{"formula": "SiMe3Cl adsorbed on bare MgO(100)", "case": "coverage 0.71 per nm², reacted: split into SiC3H9 (on O) and Cl (on Mg), 1 Si-Cl bond opened", "xc": "HSE06-D3//r2SCAN+rVV10", "remark": "not checked against measurements; other products may be lower", "reaction energy for chemisorption from the gas, with reaction at the surface (negative = exothermic) [eV]": -1.32}
{"formula": "rutile TiO2 with 1 Pb for Ti and 1 O vacancy in 8 formula units", "case": "lowest arrangement found, stress-free, space group Cm, the ideal rutile cell's axes a ≤ b", "xc": "LDA", "remark": "the same calculation in r2SCAN+rVV10 missed its lab check; the rutile cell is partly reconstructed; the cell is polar, so this may be a frozen ferroelectric's response; undoped rutile TiO2 comes out much too soft", "frequency of the soft mode polarized along a [1/cm]": 130, "soft-mode wavenumber along b [1/cm]": 130, "soft-mode frequency ω_s in the c direction [1/cm]": 157, "soft-mode fraction of the ionic dielectric tensor component ε_ion,aa": 0.14, "soft-mode share of the b-axis lattice permittivity": 0.14, "soft-mode fraction of the ionic dielectric constant along c": 0.49}
{"formula": "amorphous multicomponent oxide with In, Ga and Zn cations in a mole ratio of 2:1:2", "case": "O atom (bonded to 2 Ga and 1 Zn; 3.49 Å from the defect) at an O vacancy holding one H (charge +1; as H on metal; the missing O was bonded to 2 In and 2 Zn; nearest metals Zn at 1.8 Å, Zn at 1.9 Å, In at 2.2 Å, In at 2.6 Å and Ga at 3.4 Å)", "xc": "r²SCAN", "remark": "not checked against measurements; a learned potential made the glass; without the cell's charged background, about 0.2 eV higher per unit of positive charge; with the core hole its sign may differ", "ΔE_B(O 1s, initial state) with respect to the pristine-film O average [eV]": -0.08, "O 1s binding energy shift without final-state effects, relative to the same atom in the absence of the defect [eV]": 0.01}
{"formula": "gaseous ScI", "xc": "ωB97M-V//PBE0-D3(BJ)", "remark": "spin-contaminated; a ground state's spin is unsure", "multiplicity (2S + 1) of the ground state": 1}